Computed values

HSE06-D3//r2SCAN+rVV10 predicts that CO adsorbed on amorphous SiO2 with 4.1 OH per nm² (coverage 0.69 per nm², intact) (remark: the same calculation in r2SCAN+rVV10 missed its lab check; one small patch, and a learned potential made the glass; the surface is metastable, as it has a lower form) has an adsorption energy (negative if bound) of -0.36 eV.